Task: estimate the DFT-LDA result for Ga4Al3As7 (C2) (C2 order with 48% unlike pairs).
Answer: energy measured from that of the C2 ordering with an unlike-pair fraction of 62% -0.804 meV atom⁻¹